According to HSE, the (110) surface of rock-salt CaS (space group Fm-3m) (ending in CaS over CaS, from the bulk band edges) has an electron affinity χ of 2.1 eV.
According to r²SCAN+U, O24Sc7V9(010) surface (space group P1, no. 1) (top layer O, then VO, from the bulk band edges) has an electron affinity χ of 3.0 eV.
According to HSE, ordered Cd0.75Zn0.25O(110) surface (space group Pmn2_1, no. 31) (top layer Cd, then O and Cd, from the bulk band edges) has an electron affinity χ of 5.0 eV.
According to HSE, GeTe6Ti(40-1) surface (space group C2/m, no. 12) (top layer Te, then a half-occupied layer of Te, Te, a half-occupied layer of Te and Te, from the bulk band edges) has an electron affinity χ of 4.4 eV.
At the HSE level, the (100) surface of Ag2SiS3 (space group P21/c) (ending in Ag over S, from the bulk band edges) shows an electron affinity χ of 3.6 eV.
According to r²SCAN+rVV10, CdHg2S3(010) surface (space group Cc, no. 9) (top layer HgCdS2, then HgCdS2, from the bulk band edges) has an electron affinity χ of 5.7 eV.
At the HSE level, BCuS2(103) surface (space group I-42d, no. 122) (top layer S, then B, from the bulk band edges) shows an electron affinity χ of 4.0 eV.
At the HSE level, BaO3Zr(010) surface (space group Imma, no. 74) (top layer BaO, then ZrO2, from the bulk band edges) shows an electron affinity χ of 0.0 eV.